Calculated properties

formula  case  theory  remark  result
carbon  isolated sheet  r2SCAN  -  average two-dimensional elastic modulus E_2D 195.4 N/m
InGaSSe  sheet  LDA  -  average two-dimensional elastic modulus E_2D 68.15 N/m
ordered PbSnSe₀.₅S₁.₅  isolated sheet  PET-MAD-S 1.6 (machine-learned potential)  -  average two-dimensional elastic modulus E_2D 44.35 N/m
boron phosphide  isolated sheet  GFN1-xTB (tight binding)  -  average two-dimensional elastic modulus E_2D 124.8 N/m
B2PN  sheet  MACE-MPA-0+D3(BJ) (machine-learned potential)  -  average two-dimensional elastic modulus E_2D 82.69 N/m
FeCl3  sheet  r2SCAN  not the ground state  average two-dimensional elastic modulus E_2D 28.30 N/m; max. atomic spin moment m_s 3.994 μB
BN  sheet  PBE+D3  -  average two-dimensional elastic modulus E_2D 274.4 N/m
ordered GaSe₀.₅S₀.₅  isolated sheet  PBE  -  average two-dimensional elastic modulus E_2D 70.97 N/m
lead bromide  isolated sheet  PET-OMAD-S (machine-learned potential)  -  average two-dimensional elastic modulus E_2D 12.52 N/m
tungsten diselenide  isolated sheet  PBEsol  -  average two-dimensional elastic modulus E_2D 125.6 N/m
In3AlGa2S3Se3  sheet  LDA  -  average two-dimensional elastic modulus E_2D 67.68 N/m
W₃Te₅Se  isolated sheet  Stillinger-Weber (force field)  -  average two-dimensional elastic modulus E_2D 89.35 N/m